LaCrCl3F3 (Fmm2, No. 42)
functional: hybrid DFT (HSE06)
cell volume per atom: 25.0 Å3/atom

Bi4SeS3Cl4 (Pm)
functional: vdW-DF-C09
cell volume per atom: 25.5 Å3/atom